Computed values

C$_{19}$H$_{15}$FeNO$_3$ in P$\bar{1}$, triclinic by r²SCAN+rVV10 => ΔH$_f$ 0.0 eV/atom
MnRhPtCu in F$\bar{4}$3m, cubic by r²SCAN => maximum spin moment within an atomic sphere 3.82 Bohr magnetons
NaGaUCl$_6$ in P$\bar{3}$1c, trigonal by r²SCAN+U => average Bader volume of Na 9.3 Å^3, average Bader volume of Ga 25.0 Å^3, average Bader volume of U 19.1 Å^3, average Bader volume of Cl 35.4 Å^3
BaCuFeF$_7$ in Cc, monoclinic by r²SCAN+U => energy above the convex hull 11 meV/atom, mass density 4.91 g/cm³
Ti$_4$VRh$_3$ in I4/mmm, tetragonal by r²SCAN => reflectance (λ = 450 nm) 52 %, reflectance (λ = 550 nm) 67 %, reflectance (λ = 633 nm) 69 %, reflectance (λ = 650 nm) 69 %
Zr$_4$ZnGa$_3$ in Pmm2, orthorhombic by r²SCAN => 44 component of the elastic stiffness tensor in Voigt notation 66.2 GPa, 55 component of the elastic stiffness tensor in Voigt notation 63.3 GPa, 66 component of the elastic stiffness tensor in Voigt notation 132 GPa
NaBa2Fe2N3 in C2/c by HSE06 => computed band-gap energy 1.5 eV
C$_{21}$H$_{15}$NS in P$\bar{1}$, triclinic by r²SCAN+rVV10 => electron effective mass along a direction 2° from [100] 1.5 m0, effective electron mass along a direction 15° from [010] 5.3 m0, electron mass 3° off the ab-plane normal 24 m0
PbInPuBr$_6$ in P$\bar{3}$1c, trigonal by r²SCAN+U => magnitude of the spin contribution to the plutonium magnetic moment in the presence of SOC 4.65 Bohr magnetons, net spin moment μ$_S$ from a spin-orbit calculation 4.86 μB per formula unit
ruthenium monoboride in Immm, orthorhombic by r²SCAN => Ru 4d partial density of states at the Fermi level per eV per Ru atom 0.50, B 2p partial density of states at the Fermi level per eV per B atom 0.049
MgCu$_5$Zn$_2$ in Immm, orthorhombic by r²SCAN => EFG V$_{zz}$ (Mg) -0.60 ×10²¹ V/m², Mg-site field-gradient asymmetry parameter 0.79, magnitude of the Mg quadrupole coupling constant 2.90 MHz, highest Mg NQR frequency 0.794 MHz, EFG V$_{zz}$ (Zn) 4.40 ×10²¹ V/m², Zn-site field-gradient asymmetry parameter 0.29
SrEuO(BO3) in Pnma by r²SCAN shifted to the HSE06 gap => optical absorption edge at 1 μm⁻¹ (direct transitions only) 3.60 eV, computed excess of the optical onset over the energy gap 0.02 eV, optical absorption edge at 10 μm⁻¹ (direct transitions only) 3.65 eV, direct absorption coefficient at 589 nm 0.00 per μm, ideal solar cell efficiency for a 0.5 μm thick absorber with direct absorption only 0.9 %
YSc$_3$Se$_4$ in Cmmm, orthorhombic by r²SCAN => hyperbolic bandwidth 0.00 eV, absorptive part ε$_2$ of the interband dielectric function averaged from 800 to 2500 nm 3.4
C$_{20}$H$_{14}$N$_2$ in P$\bar{1}$, triclinic by r²SCAN+rVV10 => B/G ratio 2.33, longitudinal sound velocity 3.96 km/s, shear sound velocity 2.07 km/s, Debye sound velocity v$_D$ 2.32 km/s, θ$_D$ 322 K, glass limit of κ$_{lat}$ 0.99 W/(m·K)
Cs$_4$KF$_5$ in I4/m, tetragonal by r²SCAN => EFG V$_{zz}$ (Cs) 4.72 ×10²¹ V/m², Cs-site field-gradient asymmetry parameter 0.49, magnitude of the Cs quadrupole coupling constant 0.391 MHz, highest Cs NQR frequency 0.082 MHz, EFG V$_{zz}$ (K) 2.04 ×10²¹ V/m², K-site field-gradient asymmetry parameter 0.00
Pb$_2$AsAt in R$\bar{3}$m, rhombohedral by r²SCAN+rVV10 => As 4p-band center vs. E$_F$ (occupied states) -2.67 eV, At 6p PDOS per atom integrated over occupied states 5.2, At 6p-band center vs. E$_F$ (occupied states) -3.06 eV